First-principles data

When WBr₅/SiCl₄/H₂ thermal ALD of WSi₂ (dosed in that order) on Si-terminated t-WSi₂(112) (t = tetragonal) (doses: 10 Pa for 2 s then 100 Pa for 10 s then 100 Pa for 10 s, with 5 s purges) is calculated with a mean-field microkinetic model on optB88-vdW//rev-vdW-DF2 (worse than guessing on published processes) (remark: this model missed its lab check; growth from the precursor alone may be false; some by-products' volatility is assumed; saturation is unsure, as dense layers rebuild the surface; etching; that may be false, as this functional puts deposition too far uphill; the amount may depend on the film's assumed reach), the net per-cycle Si growth at 400 °C is -10 atoms/nm² and the net per-cycle W growth at 400 °C is -5.0 atoms/nm². When thermal TiSi₂ ALD with TiI₄ in the first half-cycle and SiH₂Cl₂ in the second, on the Si termination of C49-TiSi₂(021) (a < c < b) (doses: 10 Pa for 2 s then 100 Pa for 10 s, with 5 s purges) is calculated with a mean-field microkinetic model on r²SCAN+rVV10//rev-vdW-DF2 (worse than guessing on published processes) (remark: this model missed its lab check; etching; that may be false, as this functional puts deposition too far uphill), the net per-cycle Si growth at 400 °C is -0.45 atoms/nm² and the net per-cycle Ti growth at 400 °C is -0.23 atoms/nm².